Computed values

a switching path (energies and Berry phases in r2SCAN) predicts that Ca2Na2Br3Cl3 [R3] has an intrinsic coercive field of 17.5 MV/cm.